First-principles data

wurtzite GaN (P63mc), Os on Ga's site, charge +2, spin 1/2, about Cs symmetry, nucleus: Ga with 4 N at 1.91 to 2.06 Å, 3.17 Å from the atom with the most spin, mean of 2 alike; r²SCAN on HSE06 geometries (remark: the isotropic part lacks core polarization; in a test radical the isotropic part was over 25% off the all-electron value); ⁶⁹Ga isotropic hyperfine coupling 58.4 MHz; b(⁶⁹Ga) (axial hf term, A∥ = a + 2b) 6.95 MHz
beta-Ga2O3 (C2/m), S-vacancy pair (S(O)–V(Ga)), charge 0, spin 1/2, on the Ga site with 4 O at a mean 1.84 Å and the O site with 3 Ga at a mean 1.87 Å, about C1 symmetry, nucleus: Ga with 6 O at 1.93 to 2.05 Å, 3.08 Å from the atom with the most spin; DD-PBE0 on HSE06 geometries (remark: a lower, rearranged state exists; the isotropic part lacks core polarization); ⁶⁹Ga isotropic hyperfine coupling 36.5 MHz; b(⁶⁹Ga) (axial hf term, A∥ = a + 2b) 2.26 MHz